Relaxed structures from a DFT study of these cases:
- the etch step (*Ge)(*GeCl)(*Si)SiCl + H(g) → Si-H-Ge, with the radical bridging the two atoms whose bond has parted (H• breaking the Si-Ge back bond, from the Si side) on Si0.5Ge0.5(100)-(2×1), with one Cl on each dimer atom
- the etch step H(g) → H (on the site's own Si), with the surface's Si-Ge parted (the first reaction of H• near the Si-Ge back bond of (*Ge)(*GeCl)(*Si)SiCl) on Si0.5Ge0.5(100)-(2×1), with one Cl on each dimer atom

They can include metastable forms and reference structures, such as a clean host or a free molecule. Learned potentials proposed many of the starting structures, and made any amorphous part.

A slab (Cl8Ge28H17Si28, net moment 1 μB), relaxed in r2SCAN+rVV10 with the first 32 atoms held:
81
Lattice="11.0667 0 0 0 11.0667 0 0 0 25" pbc="T T F"
H 3.596 0.844 6.008
H 9.13 0.837 6.005
H 4.705 1.918 6.013
H 10.255 1.961 6.027
H 0.814 3.578 6.035
H 6.37 3.603 6.013
H 1.926 4.693 6.019
H 7.489 4.716 6.039
H 9.122 6.337 6.039
H 3.593 6.367 6
H 4.722 7.495 6.027
H 10.248 7.492 6.04
H 0.82 9.111 6.042
H 6.348 9.117 6.04
H 1.931 10.231 6.012
H 7.464 10.232 6.009
Ge 2.767 0 6.954
Ge 8.3 0 6.954
Si 0 2.767 6.954
Ge 5.533 2.767 6.954
Ge 2.767 5.533 6.954
Si 8.3 5.533 6.954
Si 0 8.3 6.954
Si 5.533 8.3 6.954
Si 1.383 1.383 8.337
Ge 6.917 1.383 8.337
Si 4.15 4.15 8.337
Ge 9.683 4.15 8.337
Si 1.383 6.917 8.337
Si 6.917 6.917 8.337
Ge 4.15 9.683 8.337
Ge 9.683 9.683 8.337
Si 2.725 2.805 9.668
Si 0.047 5.513 9.697
Ge 5.537 5.533 9.718
Ge 2.754 8.28 9.735
Si 8.258 8.301 9.682
Si 5.546 11.047 9.71
Ge 0.002 0.044 9.757
Ge 8.332 2.744 9.78
Ge 4.114 1.382 10.986
Ge 9.659 6.896 10.988
Si 1.365 4.126 11.121
Si 6.938 4.164 11.062
Si 1.401 9.702 11.058
Si 9.715 1.401 11.216
Ge 4.164 6.922 11.209
Ge 6.905 9.664 11.157
Ge 5.537 2.773 12.365
Si 8.281 5.54 12.378
Ge 11.054 8.322 12.362
Si 2.769 11.056 12.375
Si 0.033 2.767 12.567
Ge 2.729 5.491 12.589
Si 5.539 8.306 12.631
Ge 8.337 11.06 12.613
Si 1.434 1.296 13.824
Si 6.97 6.845 13.85
Si 4.104 9.768 13.847
Ge 6.833 1.416 13.924
Ge 4.219 4.098 13.93
Ge 9.653 4.228 13.867
Ge 1.294 6.965 13.914
Si 9.774 9.627 13.892
Si 5.014 0.447 15.127
Ge 3.269 2.183 15.11
Ge 7.758 3.324 15.135
Si 6.035 5.093 15.126
Si 10.552 6.037 15.149
Ge 8.814 7.781 15.088
Ge 2.249 8.878 15.09
Si 0.482 10.606 15.077
Cl 11.06 0.061 16.996
Cl 5.532 5.628 17.036
Cl 5.491 11.004 17.049
Cl 2.719 2.686 17.139
Cl 11.038 5.536 17.069
Cl 8.25 8.35 17.097
Cl 2.753 8.397 17.138
Cl 8.272 2.814 17.171
H 8.378 5.701 18.528

A slab (Cl8Ge28H17Si28, net moment 1 μB), relaxed in r2SCAN+rVV10 with the first 32 atoms held:
81
Lattice="11.0667 0 0 0 11.0667 0 0 0 25" pbc="T T F"
H 3.596 0.844 6.008
H 9.13 0.837 6.005
H 4.705 1.918 6.013
H 10.255 1.961 6.027
H 0.814 3.578 6.035
H 6.37 3.603 6.013
H 1.926 4.693 6.019
H 7.489 4.716 6.039
H 9.122 6.337 6.039
H 3.593 6.367 6
H 4.722 7.495 6.027
H 10.248 7.492 6.04
H 0.82 9.111 6.042
H 6.348 9.117 6.04
H 1.931 10.231 6.012
H 7.464 10.232 6.009
Ge 2.767 0 6.954
Ge 8.3 0 6.954
Si 0 2.767 6.954
Ge 5.533 2.767 6.954
Ge 2.767 5.533 6.954
Si 8.3 5.533 6.954
Si 0 8.3 6.954
Si 5.533 8.3 6.954
Si 1.383 1.383 8.337
Ge 6.917 1.383 8.337
Si 4.15 4.15 8.337
Ge 9.683 4.15 8.337
Si 1.383 6.917 8.337
Si 6.917 6.917 8.337
Ge 4.15 9.683 8.337
Ge 9.683 9.683 8.337
Si 2.725 2.805 9.668
Si 0.047 5.514 9.697
Ge 5.536 5.533 9.717
Ge 2.753 8.28 9.735
Si 8.259 8.301 9.682
Si 5.546 11.048 9.71
Ge 0.002 0.044 9.757
Ge 8.331 2.744 9.78
Ge 4.114 1.383 10.987
Ge 9.66 6.897 10.987
Si 1.367 4.126 11.121
Si 6.937 4.164 11.061
Si 1.4 9.701 11.059
Si 9.715 1.401 11.215
Ge 4.163 6.922 11.209
Ge 6.904 9.664 11.156
Ge 5.536 2.775 12.368
Si 8.28 5.541 12.374
Ge 11.054 8.321 12.366
Si 2.769 11.056 12.375
Si 0.035 2.766 12.565
Ge 2.729 5.491 12.591
Si 5.537 8.306 12.629
Ge 8.338 11.06 12.612
Si 1.434 1.296 13.824
Si 6.969 6.846 13.846
Si 4.103 9.767 13.846
Ge 6.833 1.415 13.924
Ge 4.218 4.098 13.935
Ge 9.654 4.228 13.86
Ge 1.295 6.964 13.92
Si 9.772 9.628 13.894
Si 5.016 0.444 15.126
Ge 3.27 2.18 15.111
Ge 7.762 3.324 15.129
Si 6.04 5.093 15.123
Si 10.547 6.036 15.147
Ge 8.813 7.78 15.087
Ge 2.248 8.88 15.092
Si 0.48 10.608 15.079
Cl 11.048 0.069 16.994
Cl 5.565 5.624 17.042
Cl 5.5 11 17.046
Cl 2.718 2.676 17.142
Cl 11.004 5.538 17.076
Cl 8.259 8.319 17.107
Cl 2.756 8.4 17.139
Cl 8.274 2.841 17.173
H 2.764 5.547 18.305

A slab (Cl8Ge28H17Si28), relaxed in r2SCAN+rVV10 with the first 32 atoms held:
81
Lattice="11.0667 0 0 0 11.0667 0 0 0 25" pbc="T T F"
H 3.596 0.844 6.008
H 9.13 0.837 6.005
H 4.705 1.918 6.013
H 10.255 1.961 6.027
H 0.814 3.578 6.035
H 6.37 3.603 6.013
H 1.926 4.693 6.019
H 7.489 4.716 6.039
H 9.122 6.337 6.039
H 3.593 6.367 6
H 4.722 7.495 6.027
H 10.248 7.492 6.04
H 0.82 9.111 6.042
H 6.348 9.117 6.04
H 1.931 10.231 6.012
H 7.464 10.232 6.009
Ge 2.767 0 6.954
Ge 8.3 0 6.954
Si 0 2.767 6.954
Ge 5.533 2.767 6.954
Ge 2.767 5.533 6.954
Si 8.3 5.533 6.954
Si 0 8.3 6.954
Si 5.533 8.3 6.954
Si 1.383 1.383 8.337
Ge 6.917 1.383 8.337
Si 4.15 4.15 8.337
Ge 9.683 4.15 8.337
Si 1.383 6.917 8.337
Si 6.917 6.917 8.337
Ge 4.15 9.683 8.337
Ge 9.683 9.683 8.337
Si 2.735 2.801 9.659
Si 0.031 5.52 9.681
Ge 5.543 5.529 9.717
Ge 2.759 8.278 9.736
Si 8.259 8.301 9.687
Si 5.551 11.043 9.712
Ge 0.003 0.043 9.758
Ge 8.325 2.751 9.787
Ge 4.134 1.394 10.988
Ge 9.663 6.903 10.996
Si 1.348 4.121 11.068
Si 6.945 4.184 11.084
Si 1.414 9.707 11.056
Si 9.707 1.4 11.214
Ge 4.176 6.917 11.208
Ge 6.911 9.662 11.171
Ge 5.547 2.787 12.379
Si 8.306 5.54 12.393
Ge 11.059 8.342 12.353
Si 2.793 11.056 12.362
Si 0.055 2.759 12.537
Ge 2.659 5.511 12.518
Ge 8.327 0.016 12.631
Si 5.549 8.292 12.649
Si 1.411 1.249 13.793
Ge 3.936 3.909 13.802
Ge 9.71 4.225 13.845
Si 4.119 9.771 13.839
Si 7.058 6.894 13.874
Ge 1.295 6.978 13.901
Si 9.792 9.655 13.885
Ge 6.827 1.45 13.965
H 5.019 4.776 14.838
Si 5.013 0.434 15.141
Ge 3.192 2.058 15.137
Si 10.571 6.042 15.139
Ge 8.888 7.817 15.078
Ge 2.271 8.874 15.067
Si 0.497 10.581 15.063
Ge 7.907 3.287 15.172
Si 6.469 5.233 15.387
Cl 0.063 0.059 16.988
Cl 2.696 2.756 17.122
Cl 11.028 5.545 17.069
Cl 2.814 8.336 17.095
Cl 8.345 8.423 17.086
Cl 5.502 10.989 17.06
Cl 8.49 2.662 17.157
Cl 6.044 5.692 17.322

A slab (Cl8Ge28H17Si28, net moment 1 μB), relaxed in r2SCAN+rVV10 with the first 32 atoms held:
81
Lattice="11.0667 0 0 0 11.0667 0 0 0 25" pbc="T T F"
H 3.596 0.844 6.008
H 9.13 0.837 6.005
H 4.705 1.918 6.013
H 10.255 1.961 6.027
H 0.814 3.578 6.035
H 6.37 3.603 6.013
H 1.926 4.693 6.019
H 7.489 4.716 6.039
H 9.122 6.337 6.039
H 3.593 6.367 6
H 4.722 7.495 6.027
H 10.248 7.492 6.04
H 0.82 9.111 6.042
H 6.348 9.117 6.04
H 1.931 10.231 6.012
H 7.464 10.232 6.009
Ge 2.767 0 6.954
Ge 8.3 0 6.954
Si 0 2.767 6.954
Ge 5.533 2.767 6.954
Ge 2.767 5.533 6.954
Si 8.3 5.533 6.954
Si 0 8.3 6.954
Si 5.533 8.3 6.954
Si 1.383 1.383 8.337
Ge 6.917 1.383 8.337
Si 4.15 4.15 8.337
Ge 9.683 4.15 8.337
Si 1.383 6.917 8.337
Si 6.917 6.917 8.337
Ge 4.15 9.683 8.337
Ge 9.683 9.683 8.337
Si 2.725 2.806 9.663
Si 0.026 5.522 9.698
Ge 5.537 5.535 9.721
Ge 2.762 8.281 9.729
Si 8.26 8.296 9.686
Si 5.556 11.029 9.716
Ge 0 0.05 9.757
Ge 8.331 2.753 9.778
Ge 4.117 1.376 10.968
Ge 9.64 6.897 11.015
Si 1.414 9.707 11.041
Si 1.341 4.118 11.095
Si 6.954 4.184 11.067
Si 9.709 1.411 11.214
Ge 4.163 6.926 11.213
Ge 6.906 9.632 11.183
Ge 5.559 2.773 12.337
Ge 0.002 8.336 12.341
Si 8.264 5.548 12.441
Si 2.778 11.06 12.365
Ge 2.687 5.502 12.545
Si 0.029 2.774 12.571
Ge 8.338 11.064 12.607
Si 5.541 8.262 12.687
Si 1.434 1.293 13.813
Ge 4.166 4.07 13.813
Si 4.109 9.77 13.839
Ge 6.818 1.411 13.91
Ge 9.66 4.233 13.897
Ge 1.277 6.964 13.902
Si 9.81 9.655 13.858
Si 6.955 6.801 13.986
Si 4.996 0.46 15.125
Ge 3.266 2.2 15.083
Ge 8.837 7.865 15.083
Ge 2.264 8.861 15.063
Si 0.514 10.597 15.085
Ge 7.822 3.228 15.174
Si 10.542 6.069 15.18
Si 6.453 5.195 15.71
H 5.033 4.997 16.097
Cl 0.164 0.028 17.037
Cl 8.558 2.412 17.041
Cl 8.378 8.83 16.974
Cl 2.743 2.78 17.101
Cl 0.01 5.577 17.091
Cl 2.828 8.325 17.083
Cl 5.441 11.057 17.064
Cl 7.359 5.735 17.484
